Computed values

Task: estimate the GGA-PBEsol result for P on the Si sublattice at the (011) twin in C54 TiSi$_{2}$ (coverage of 0.88 solute atoms per nm², with c the longest axis and a the shortest) (remark: not checked against measurements; the solute's site lies off the boundary plane).
Answer: segregation energy from the same sort of site in bulk TiSi$_{2}$ (negative if bound) at the most stable site 0.04 eV